Relaxed structures from a DFT study of SiH2N(C(CH3)(NCH3))(CH3) adsorbed on Ni/Si-terminated NiSi(010) (axes b < a < c)

They can include metastable forms and reference structures, such as a clean host or a free molecule. Learned potentials proposed many of the starting structures, and made any amorphous part.

A slab (C4H11N2Ni40Si41), relaxed in rev-vdW-DF2 with the first 32 atoms held:
98
Lattice="11.2008 0 0 -5.6004 10.3126 0 0 0 25" pbc="T T F"
Ni 1.742 0.04 6
Ni 7.342 0.04 6
Si -0.473 0.931 6
Si 5.128 0.931 6
Ni 1.058 2.618 6
Ni 6.659 2.618 6
Si 3.273 3.509 6
Si 8.873 3.509 6
Ni 1.742 5.196 6
Ni 7.343 5.196 6
Si -0.473 6.087 6
Si 5.128 6.087 6
Ni 1.058 7.774 6
Ni 6.659 7.774 6
Si -2.328 8.666 6
Si 3.273 8.666 6
Si 2.328 1.647 7.682
Si 7.928 1.647 7.682
Ni -1.058 2.538 7.682
Ni 4.542 2.538 7.682
Si 0.473 4.225 7.682
Si 6.073 4.225 7.682
Ni -1.742 5.117 7.682
Ni 3.858 5.117 7.682
Si -3.273 6.803 7.682
Si 2.328 6.803 7.682
Ni -1.058 7.695 7.682
Ni 4.542 7.695 7.682
Si 0.473 9.382 7.682
Si 6.073 9.382 7.682
Ni -1.742 10.273 7.682
Ni 3.858 10.273 7.682
Si -0.462 0.917 9.346
Si 5.15 0.954 9.338
Ni 1.042 2.633 9.34
Si 3.239 3.523 9.331
Si 8.865 3.51 9.332
Ni 7.36 5.203 9.34
Si 5.158 6.094 9.328
Ni 6.667 7.775 9.348
Si 3.275 8.689 9.348
Ni 7.354 0.05 9.35
Ni 1.741 0.052 9.388
Ni 6.67 2.649 9.4
Ni 1.723 5.212 9.394
Si -0.477 6.07 9.355
Ni 1.044 7.779 9.35
Si -2.339 8.65 9.357
Si 7.967 1.611 11.028
Si 2.343 1.718 11.039
Ni -1.06 2.511 10.985
Ni 4.515 2.587 10.981
Ni -1.727 5.054 11.045
Ni 3.886 5.156 10.984
Si 2.353 6.836 11.012
Ni -1.087 7.649 11.037
Ni 4.535 7.699 11.005
Si 6.076 9.333 11.025
Si 0.416 9.364 10.993
Ni -1.745 10.292 10.968
Si 0.446 4.21 11.087
Si 6.088 4.308 11.068
Si -3.268 6.731 11.06
Ni 3.914 10.274 11.097
Ni 6.591 2.63 12.437
Ni 7.301 0.04 12.519
Ni 1.777 0.071 12.467
Ni 1.754 5.291 12.536
Ni 1.065 7.834 12.54
Si 5.17 0.896 12.615
Si 3.237 3.571 12.642
Ni 6.689 7.795 12.577
Si -2.368 8.665 12.642
Si -0.304 0.992 12.654
Ni 1.13 2.722 12.67
Si 8.745 3.345 12.673
Si -0.411 6.119 12.722
Si 5.184 6.085 12.677
Si 3.19 8.637 12.671
Ni 7.394 5.209 12.794
N -0.391 2.027 14.135
H 7.628 5.546 14.333
C 9.546 2.809 14.416
H 8.351 0.981 14.53
Si -1.912 5.557 14.454
H 1.193 0.953 15.017
C 8.539 1.89 15.126
N -1.431 4.035 15.186
C 0.37 1.612 15.332
H 7.575 2.405 15.261
H -1.906 6.541 15.586
H 0.805 2.496 15.82
H -0.256 1.057 16.05
H 8.896 1.57 16.117
C -1.492 3.974 16.656
H 8.679 3.857 17.043
H -0.884 3.152 17.054
H -1.084 4.908 17.063

A slab (C4H11N2Ni40Si41), relaxed in rev-vdW-DF2 with the first 32 atoms held:
98
Lattice="11.2008 0 0 -5.6004 10.3126 0 0 0 25" pbc="T T F"
Ni 1.742 0.04 6
Ni 7.342 0.04 6
Si -0.473 0.931 6
Si 5.128 0.931 6
Ni 1.058 2.618 6
Ni 6.659 2.618 6
Si 3.273 3.509 6
Si 8.873 3.509 6
Ni 1.742 5.196 6
Ni 7.343 5.196 6
Si -0.473 6.087 6
Si 5.128 6.087 6
Ni 1.058 7.774 6
Ni 6.659 7.774 6
Si -2.328 8.666 6
Si 3.273 8.666 6
Si 2.328 1.647 7.682
Si 7.928 1.647 7.682
Ni -1.058 2.538 7.682
Ni 4.542 2.538 7.682
Si 0.473 4.225 7.682
Si 6.073 4.225 7.682
Ni -1.742 5.117 7.682
Ni 3.858 5.117 7.682
Si -3.273 6.803 7.682
Si 2.328 6.803 7.682
Ni -1.058 7.695 7.682
Ni 4.542 7.695 7.682
Si 0.473 9.382 7.682
Si 6.073 9.382 7.682
Ni -1.742 10.273 7.682
Ni 3.858 10.273 7.682
Ni 1.749 0.043 9.34
Si 5.148 0.935 9.341
Si 3.254 3.515 9.339
Si 8.855 3.506 9.34
Si -0.437 6.107 9.32
Ni 1.068 7.794 9.336
Si -2.336 8.663 9.333
Ni 7.363 0.038 9.37
Si -0.454 0.936 9.354
Ni 1.067 2.641 9.403
Ni 6.654 2.635 9.363
Ni 1.748 5.219 9.353
Ni 7.319 5.204 9.384
Si 5.113 6.099 9.355
Ni 6.639 7.782 9.358
Si 3.286 8.654 9.363
Ni -1.737 5.133 10.931
Si 2.362 1.609 11.044
Si 7.993 1.659 11.002
Ni 4.509 2.535 11.011
Ni -1.047 2.562 11.036
Ni 3.828 5.118 11.02
Si -3.255 6.83 11.01
Ni -1.074 7.689 11.015
Si 0.478 9.325 11.03
Si 6.076 9.351 11.036
Ni -1.725 10.247 10.989
Ni 3.913 10.276 11.044
Si 0.485 4.281 11.069
Si 5.988 4.251 11.052
Si 2.286 6.828 11.095
Ni 4.51 7.662 11.082
Ni 7.361 0.083 12.496
Si 5.258 0.905 12.539
Ni 1.1 2.663 12.524
Ni 6.693 2.658 12.494
Ni 7.332 5.253 12.502
Ni 1.751 0.043 12.577
Si 8.806 3.543 12.647
Si -0.505 6.041 12.647
Ni 6.659 7.772 12.57
Si -0.348 0.939 12.663
Si 3.212 3.549 12.686
Ni 1.687 5.291 12.707
Ni 0.959 7.824 12.729
Si -2.405 8.615 12.683
Si 3.254 8.698 12.662
Si 5.127 6.05 12.758
N 4.11 3.895 14.174
C 4.184 5.328 14.396
H 0.867 7.763 14.439
N 2.735 5.825 14.497
Si 2.467 7.608 14.519
H 4.169 1.939 14.901
C 4.44 2.953 15.233
H 1.94 4.087 15.439
H 5.521 2.948 15.457
H 6.042 5.334 15.506
C 1.984 5.172 15.607
H 0.952 5.552 15.603
C 5.017 5.72 15.615
H 5.088 6.817 15.685
H 2.707 8.159 15.894
H 3.89 3.149 16.171
H 4.604 5.338 16.561
H 2.434 5.379 16.593

A slab (C4H11N2Ni40Si41), relaxed in rev-vdW-DF2 with the first 32 atoms held:
98
Lattice="11.2008 0 0 -5.6004 10.3126 0 0 0 25" pbc="T T F"
Ni 1.742 0.04 6
Ni 7.342 0.04 6
Si -0.473 0.931 6
Si 5.128 0.931 6
Ni 1.058 2.618 6
Ni 6.659 2.618 6
Si 3.273 3.509 6
Si 8.873 3.509 6
Ni 1.742 5.196 6
Ni 7.343 5.196 6
Si -0.473 6.087 6
Si 5.128 6.087 6
Ni 1.058 7.774 6
Ni 6.659 7.774 6
Si -2.328 8.666 6
Si 3.273 8.666 6
Si 2.328 1.647 7.682
Si 7.928 1.647 7.682
Ni -1.058 2.538 7.682
Ni 4.542 2.538 7.682
Si 0.473 4.225 7.682
Si 6.073 4.225 7.682
Ni -1.742 5.117 7.682
Ni 3.858 5.117 7.682
Si -3.273 6.803 7.682
Si 2.328 6.803 7.682
Ni -1.058 7.695 7.682
Ni 4.542 7.695 7.682
Si 0.473 9.382 7.682
Si 6.073 9.382 7.682
Ni -1.742 10.273 7.682
Ni 3.858 10.273 7.682
Ni 1.764 0.04 9.341
Si 5.141 0.934 9.345
Si 3.242 3.509 9.331
Ni 7.368 5.204 9.328
Si 5.181 6.09 9.306
Si 3.238 8.701 9.303
Ni 7.334 0.062 9.356
Si -0.467 0.941 9.351
Ni 1.049 2.627 9.367
Ni 6.678 2.639 9.426
Si 8.879 3.504 9.356
Ni 1.719 5.207 9.383
Si -0.491 6.1 9.361
Ni 1.028 7.786 9.355
Ni 6.686 7.789 9.367
Si -2.313 8.646 9.383
Ni 3.875 5.14 10.931
Ni 4.544 7.732 10.893
Si 2.358 1.622 11.021
Ni 4.541 2.552 10.992
Si 6.041 4.307 11.027
Ni -1.754 5.11 11.041
Si 2.376 6.855 10.973
Si 0.448 9.339 11.042
Si 6.08 9.405 11.015
Ni -1.719 10.269 11.034
Ni 3.892 10.26 11.025
Si 7.967 1.615 11.074
Ni -1.076 2.539 11.066
Si 0.432 4.226 11.054
Si -3.328 6.723 11.114
Ni -1.114 7.66 11.131
Ni 1.076 2.639 12.534
Ni 1.805 5.274 12.459
Ni 7.365 0.001 12.554
Ni 1.741 0.08 12.589
Si 5.261 0.906 12.624
Ni 6.634 2.699 12.569
Si 3.172 3.507 12.577
Ni 1.093 7.767 12.552
Ni 6.591 7.831 12.563
Si -0.383 0.906 12.661
Si 8.8 3.583 12.66
Si -0.409 6.013 12.725
Si 4.985 6.213 12.651
Si 3.261 8.567 12.693
Si -2.448 8.662 12.681
Ni 7.107 5.245 12.763
N -1.006 5.442 14.272
C -1.949 4.343 14.437
Si 6.554 3.604 14.65
N 7.846 4.882 14.7
H 5.331 4.304 15.164
H 0.319 6.786 15.194
H -0.452 3.034 15.282
C -0.198 5.843 15.435
H -2.837 6.812 15.398
H 9.089 2.444 15.492
C -1.485 3.346 15.497
H 6.874 2.546 15.671
H 0.577 5.099 15.691
C 7.749 5.953 15.704
H 6.704 6.285 15.768
H -0.821 6.025 16.322
H -1.513 3.77 16.515
H 8.07 5.606 16.703

A slab (C4H11N2Ni40Si41), relaxed in rev-vdW-DF2 with the first 32 atoms held:
98
Lattice="11.2008 0 0 -5.6004 10.3126 0 0 0 25" pbc="T T F"
Ni 1.742 0.04 6
Ni 7.342 0.04 6
Si -0.473 0.931 6
Si 5.128 0.931 6
Ni 1.058 2.618 6
Ni 6.659 2.618 6
Si 3.273 3.509 6
Si 8.873 3.509 6
Ni 1.742 5.196 6
Ni 7.343 5.196 6
Si -0.473 6.087 6
Si 5.128 6.087 6
Ni 1.058 7.774 6
Ni 6.659 7.774 6
Si -2.328 8.666 6
Si 3.273 8.666 6
Si 2.328 1.647 7.682
Si 7.928 1.647 7.682
Ni -1.058 2.538 7.682
Ni 4.542 2.538 7.682
Si 0.473 4.225 7.682
Si 6.073 4.225 7.682
Ni -1.742 5.117 7.682
Ni 3.858 5.117 7.682
Si -3.273 6.803 7.682
Si 2.328 6.803 7.682
Ni -1.058 7.695 7.682
Ni 4.542 7.695 7.682
Si 0.473 9.382 7.682
Si 6.073 9.382 7.682
Ni -1.742 10.273 7.682
Ni 3.858 10.273 7.682
Si 5.161 0.91 9.329
Ni 1.043 2.631 9.341
Si 3.223 3.506 9.311
Si 5.163 6.108 9.314
Si 3.242 8.678 9.317
Ni 1.752 0.058 9.364
Ni 7.343 0.051 9.355
Si -0.47 0.957 9.351
Ni 6.685 2.625 9.382
Si 8.888 3.508 9.367
Ni 1.709 5.202 9.412
Ni 7.365 5.204 9.353
Si -0.487 6.092 9.366
Ni 1.034 7.782 9.356
Ni 6.678 7.798 9.352
Si -2.308 8.667 9.375
Ni 4.552 2.519 10.909
Ni 3.85 5.137 10.924
Si 6.004 4.252 10.971
Si -3.246 6.798 11.038
Si 2.347 6.847 11.014
Ni 4.515 7.722 10.953
Si 6.051 9.391 10.998
Ni -1.714 10.288 11.026
Ni 3.867 10.275 10.997
Si 7.939 1.633 11.077
Si 2.344 1.687 11.054
Ni -1.093 2.527 11.1
Si 0.451 4.156 11.087
Ni -1.718 5.104 11.066
Ni -1.07 7.672 11.111
Si 0.47 9.35 11.058
Ni 1.741 0.073 12.534
Ni 6.633 2.708 12.516
Ni 1.841 5.17 12.531
Ni 7.188 5.281 12.513
Ni 6.614 7.816 12.52
Ni 7.346 0.044 12.585
Si -0.364 0.886 12.626
Si 3.403 3.483 12.629
Ni 1.094 7.772 12.603
Si -2.438 8.668 12.646
Si 5.223 0.934 12.652
Si 8.758 3.653 12.727
Si 5.066 6.122 12.655
Si 3.238 8.62 12.697
Ni 1.176 2.636 12.775
Si -0.393 6.037 12.75
N -1.675 3.978 14.267
H 0.802 2.673 14.415
C -1.072 5.297 14.53
Si 1.398 4.157 14.551
H -2.998 6.269 14.616
H 8.999 2.123 15.103
C -2.076 6.227 15.217
N 0.138 5.111 15.327
H -1.703 7.255 15.324
C 9.204 3.154 15.433
H 0.748 7.164 15.376
H 2.447 4.035 15.601
H 8.312 3.518 15.975
C 0.617 6.287 16.05
H -1.147 3.132 16.132
H -2.339 5.846 16.219
H 1.595 6.065 16.498
H -0.076 6.57 16.855

A slab (C4H11N2Ni40Si41), relaxed in rev-vdW-DF2 with the first 32 atoms held:
98
Lattice="11.2008 0 0 -5.6004 10.3126 0 0 0 25" pbc="T T F"
Ni 1.742 0.04 6
Ni 7.342 0.04 6
Si -0.473 0.931 6
Si 5.128 0.931 6
Ni 1.058 2.618 6
Ni 6.659 2.618 6
Si 3.273 3.509 6
Si 8.873 3.509 6
Ni 1.742 5.196 6
Ni 7.343 5.196 6
Si -0.473 6.087 6
Si 5.128 6.087 6
Ni 1.058 7.774 6
Ni 6.659 7.774 6
Si -2.328 8.666 6
Si 3.273 8.666 6
Si 2.328 1.647 7.682
Si 7.928 1.647 7.682
Ni -1.058 2.538 7.682
Ni 4.542 2.538 7.682
Si 0.473 4.225 7.682
Si 6.073 4.225 7.682
Ni -1.742 5.117 7.682
Ni 3.858 5.117 7.682
Si -3.273 6.803 7.682
Si 2.328 6.803 7.682
Ni -1.058 7.695 7.682
Ni 4.542 7.695 7.682
Si 0.473 9.382 7.682
Si 6.073 9.382 7.682
Ni -1.742 10.273 7.682
Ni 3.858 10.273 7.682
Ni 7.355 0.047 9.344
Si -0.455 0.922 9.338
Si 5.149 0.959 9.336
Ni 1.046 2.638 9.343
Si 3.243 3.523 9.336
Si 8.865 3.514 9.33
Ni 7.359 5.203 9.338
Si 5.156 6.092 9.331
Ni 1.047 7.776 9.347
Si -2.347 8.659 9.347
Si 3.272 8.678 9.345
Ni 1.738 0.056 9.394
Ni 6.667 2.651 9.395
Ni 1.722 5.209 9.4
Si -0.474 6.059 9.357
Ni 6.666 7.773 9.355
Si 7.964 1.609 11.012
Si 2.341 1.727 11.05
Ni -1.059 2.518 10.979
Ni 4.512 2.589 10.993
Ni 3.886 5.154 10.992
Si 2.35 6.832 11.019
Ni -1.076 7.661 11
Ni 4.534 7.692 11.013
Si 6.067 9.33 11.031
Si 0.421 9.372 10.988
Ni -1.743 10.302 10.963
Si 0.454 4.201 11.115
Si 6.09 4.301 11.067
Ni -1.722 5.049 11.056
Si -3.258 6.722 11.059
Ni 3.905 10.271 11.065
Ni 6.598 2.621 12.433
Ni 7.308 0.05 12.52
Ni 1.776 0.067 12.455
Ni 1.072 7.852 12.54
Si 5.176 0.893 12.613
Si -0.315 1.013 12.601
Ni 1.742 5.302 12.555
Ni 6.699 7.781 12.57
Si -2.364 8.661 12.615
Ni 1.153 2.712 12.717
Si 8.753 3.298 12.678
Si 3.241 3.586 12.664
Si 5.205 6.071 12.677
Si -0.429 6.174 12.715
Si 3.197 8.656 12.67
Ni 7.421 5.177 12.805
N -0.431 1.921 14.157
C 9.571 2.795 14.419
H 7.527 5.337 14.361
Si -1.992 5.565 14.39
H 0.93 0.527 14.949
H 8.34 1.031 14.87
N -1.321 4.084 15.039
C 0.126 1.182 15.318
C 8.536 2.04 15.271
H 7.585 2.592 15.273
H -2.031 6.516 15.55
H 10.566 0.545 15.797
H 0.61 3.984 15.941
H 0.555 1.858 16.065
C -0.448 4.156 16.205
H 8.873 1.944 16.316
H -0.517 5.162 16.643
H -0.744 3.435 16.987
